Simulation summary

Crystal & Symmetry & Case & Method & Bulk modulus [GPa] & experiment \\
\hline
LiReO₄ & I4₁cd & - & HSE06 & 26 & - \\
Ti₃Co₂Ga₃ & P-62m & - & PET-OMat-S (machine-learned potential) & 130 & - \\
Cr2TaMoC4 & Pmm2 & - & MACE-MPA-0 (machine-learned potential) & 320 & - \\
LaRhTl₄Si₂ & P4/mmm & - & PBEsol & 70 & - \\
YScTl₂Se₄ & P2/m & - & HSE06 & 44 & - \\
Sc₂CuGe₃ & P-6m2 & - & PBEsol & 95 & - \\
LaPtGaSi & Cmcm & - & PBEsol & 111 & - \\
In2Al5P3Sb4 & R3m & - & PET-OMat-S (machine-learned potential) & 52 & - \\
SnSi₅ & R32 & - & GFN1-xTB (tight binding) & 82 & - \\
HfRhPb & Pnma & on the lattice of HfRhGe & PBEsol & 298 & - \\
Sb & C2/m & - & vdW-DF & 23 & Sb (R-3m): bulk modulus 39.7 GPa \\
AgGa₃AsPSe₂ & P1 & - & PET-OMAD-S (machine-learned potential) & 63 & - \\
VCoGe & P4/nmm & - & WC & 166 & - \\
V₅Pb & Cmmm & - & HSE06 & 179 & - \\
Mg₄RuCu₃ & P4/mmm & - & PBEsol & 89 & - \\
La₂Cu₆In & P-3m1 & - & PET-MAD-S 1.6 (machine-learned potential) & 75 & - \\
AuCo₂Sn₂ & Pmma & - & MACE-MPA-0 (machine-learned potential) & 124 & - \\
V₆C₃P & R3 & - & GFN1-xTB (tight binding) & 148 & - \\
La₂NiAgGe₄ & Amm2 & - & SevenNet-0 (machine-learned potential) & 88 & - \\
Mg4SnTe5 & Imm2 & - & PET-OMat-S (machine-learned potential) & 31 & - \\
Fe₃B₂ & P4/mbm & - & PBEsol & 259 & - \\
TlGaF₆ & R-3 & - & PBEsol & 30 & - \\
HgCl₂ & R-3m & - & rev-vdW-DF2 & 22 & - \\
NbZrInC & P-3m1 & - & r2SCAN & 146 & - \\